crystal	symmetry	case	functional	result
Sb2Ga2P3Cl3	Pmm2	-	GGA-PBE	density of states within about 0.2 eV of the Fermi level 0.301 states/eV per atom
C15 TaV2	Fd-3m	on the lattice of HfV2	DFT-LDA	density of states within about 0.2 eV of the Fermi level 1.421 states/eV per atom
TaMoS2Se2	P-6m2	+1.2% biaxial strain in the (0001) plane	PBE+D3(BJ)	density of states within about 0.2 eV of the Fermi level 0.451 states/eV per atom; energy relative to the unstrained cell 4.089 meV/atom; mean in-plane stress, positive in tension 2.778 GPa
NbWSe4	-	freestanding sheet	GFN1-xTB (tight binding)	density of states within about 0.2 eV of the Fermi level 0.679 states/eV per atom
SrPd2As2	I4/mmm	-	MS2	density of states within about 0.2 eV of the Fermi level 0.378 states/eV per atom
PtCo3GeSi3	R3	at 7.5 GPa	revPBE	density of states within about 0.2 eV of the Fermi level 0.429 states/eV per atom
TaWS4	-	freestanding sheet	GGA-PBEsol	density of states within about 0.2 eV of the Fermi level 0.412 states/eV per atom
NbSiC2	P3m1	+2% biaxial strain in the (0001) plane	GGA-PBEsol	density of states within about 0.2 eV of the Fermi level 0.313 states/eV per atom; energy relative to the unstrained cell 9.678 meV/atom; mean in-plane stress, positive in tension 6.677 GPa